First-principles data

RuO3 in P6322 / DFT (r2SCAN) / ρ(300 K): 39 uOhm cm
NiTa4P in P4/mcc / PBEsol + spin-orbit coupling / ρ(300 K): 80 uOhm cm
Y4Mg3In in R-3m / DFT (r2SCAN) / ρ(300 K): 48 uOhm cm
RhMg2Ca in Pnma / DFT (r2SCAN) / ρ(300 K): 20 uOhm cm